Computed values

Within r2SCAN molecular dynamics, one impact of a neutral 50 eV Ar atom on F-covered α-cristobalite SiO2(101) (4.9 F atoms/nm²) (θ = 0° from the surface normal, impact parameter b = 0.67 Å (F, height 0.9 Å) and 1.21 Å (Si, depth 0.6 Å), T_slab = 0 K, depth = 0 at the topmost host atom, negative above) (remark: one trajectory, not a mean) is found to have a PE gain (t = 0.8 fs) of -0.01 eV, a PE gain (t = 5 fs) of 0.13 eV, a PE gain (t = 9.2 fs) of 1.74 eV, a PE gain (t = 13.4 fs) of 10.41 eV, a PE gain (t = 16.1 fs) of 16.09 eV and a PE gain (t = 19.2 fs) of 16.41 eV.

Within DD-RSH-CAM, Co substituting for Hf (Co_Hf) in ordered Hf0.5Zr0.5O2 [Cmmm, No. 65] is found to have a d_min(Co–O), q = +3 of 1.79 Å, a distance of the Co atom from the lattice site, charge +3 of 0.55 Å, a d_min(Co–O), q = +1 of 1.97 Å, a distance of the Co atom from the lattice site, charge +1 of 0.00 Å, a d_min(Co–O), q = 0 of 1.99 Å and a distance of the Co atom from the lattice site, charge 0 of 0.11 Å.

Ga diffusing by the vacancy mechanism in MoP [P-6m2, No. 187] (replacing molybdenum, with a molybdenum-site vacancy as its partner) was studied in DFT-r2SCAN (remark: a structure wasn't relaxed in its final electronic state), where its Bader charge on Ga at the saddle point equals 0.74 e, its transition-state gallium magnetic moment equals 0 μ_B, its V_rel (saddle point) equals 8.5 Å^3, its d_min(Ga-P) at the TS equals 2.37 Å and its d_min(Ga-Mo) at the TS equals 2.81 Å.

Within DFT-r2SCAN, C substituting for O (C_O) in MgO [Fm-3m, No. 225] (spin state with total moment 1 μB for defect charge +3 and 2 μB for defect charge +2, metastable form of the defect at charge +2) (remark: it has rearranged away from the named sites; one charge is never the lowest (negative U); a lower electronic state was found; such barriers missed their lab check, and real ones can be far lower) is found to have a Marcus barrier for conduction-band electron capture by the +3 charge state of 0.18 eV, a classical hole capture barrier at charge +2 from the configuration coordinate diagram of 0.62 eV and a Marcus barrier for valence-band hole capture by the +2 charge state of 0.48 eV.

Within DD-PBE0, fluorine incorporated in place of oxygen in an amorphous oxide of In, Ga and Zn in the atomic ratio 10:1:1 (on a host O site, original nearest neighbours Ga (1.86 Å), Ga (1.87 Å) and Zn (1.97 Å)) (remark: a learned potential made the glass; not checked against measurements; one site in one model; includes a lasting rearrangement of the glass) is found to have a Fermi level, counted upwards from the conduction band minimum, at which the ion takes two electrons and parts into a neutral O vacancy and a distant ion (charge +1) of 1.07 eV.

Within HISS, Mn substituting for Al (Mn_Al) in alpha-Al2O3 [R-3c, No. 167] (net magnetization 4 μB (q = 0), 5 μB (q = -1)) (remark: such values missed their lab check) is found to have an energy released on relaxing charge state 0 from the equilibrium geometry of charge state -1 to its own of 1.73 eV, a Huang–Rhys factor for lattice relaxation after the charge-state change -1 → 0, evaluated in charge state 0 of 27, an effective harmonic phonon energy of the q = 0 potential energy curve in the 0/-1 configuration coordinate diagram of 56 meV, an energy released on relaxing charge state -1 from the equilibrium geometry of charge state 0 to its own of 1.84 eV, a Huang–Rhys factor for lattice relaxation after the charge-state change 0 → -1, evaluated in charge state -1 of 32 and an effective harmonic phonon energy of the q = -1 potential energy curve in the 0/-1 configuration coordinate diagram of 52 meV.

A recoiling As atom in InGaAs2 (CuAu-ordered zinc blende structure, bonded to 2 Ga and 2 In, 144-atom cell at 0 K, kicked along [0.53 -1 -0.79], 57° from pointing at a bonded neighbour, on a line that passes 1.5 Å from the In atom 4.7 Å ahead, one trajectory after a recoil of 11.9 eV) was studied in HSE06 on r2SCAN geometries (remark: not checked against measurements), where its stored energy of the relaxed damage equals 6.42 eV.

Re substituting for Al (Re_Al) in w-AlN (spin state with total moment 4 μB for defect charge 0 and 5 μB for defect charge -1, metastable form of the defect at charge 0) was studied in DFT-HSE06, where its generalized coordinate change ΔQ, charge states 0/-1 equals 3.37 amu^½ Å and its max. atomic displacement, 0/-1 equals 0.26 Å.

Within HSE06 on r2SCAN geometries, a Zn atom (bonded to 4 O; 2.29 Å from the defect) at an O vacancy with one H 4.2 Å away (charge -1; as H on metal; the missing O was bonded to 1 Ga and 3 Zn; the metals nearest to the vacant site are Zn at 1.4 Å, Zn at 1.4 Å, Zn at 1.6 Å, Zn at 3.4 Å and Zn at 3.4 Å) in amorphous oxide with a metal composition of In:Ga:Zn = 1:3:6 (remark: such values missed their lab check; a learned potential made the glass; metals trap two of the electrons, and in HSE06 such forms are almost never as stable as charge +1) is found to have an electric quadrupole interaction constant C_Q(⁶⁷Zn) of 19.0 MHz.

Within r2SCAN+rVV10 on r2SCAN geometries, an extra Hf atom in amorphous Si3N4 (charge +2, Fermi level at mid-gap, mean over cells' lowest sites) (remark: not checked against measurements; a learned potential made the glass; the guest binds to a flaw of the glass in some cells) is found to have an E_sol (ref. bulk Hf) of 0.28 eV and a solution energy relative to a free Hf atom of -6.41 eV.

Within LAK on r2SCAN geometries, an In atom (bonded to 6 O; 3.60 Å from the defect) at an O vacancy with one H 4.3 Å away (charge -1; as H on metal; the missing O was bonded to 2 In and 1 Ga; the metals nearest to the vacant site are In at 1.8 Å, In at 2.0 Å, In at 2.2 Å, In at 2.3 Å and In at 3.8 Å) in amorphous In-Ga mixed oxide with a molar In-to-Ga ratio of 2:1 (remark: such values missed their lab check, which had only other elements; a learned potential made the glass; it may ionize in a larger cell; metals trap two of the electrons, and in HSE06 such forms are almost never as stable as charge +1) is found to have a quadrupole coupling constant C_Q of ¹¹⁵In of -44 MHz.

near-interfacial V_O in an amorphous La2O3/HfO2 bilayer, both layers amorphous (a-La2O3 side, 2.3 Å from interface 1, site with 4 La nearest neighbors) was studied in DFT-HSE06 (remark: one site in one model), where its M_tot (spin) for charge state -1 equals 1 μ_B, its minimum lanthanum–lanthanum separation across the vacancy in the -1 charge state equals 3.61 Å and its largest Hirshfeld-projected spin on any one atom, an La atom, charge state -1 equals 0.18 μ_B.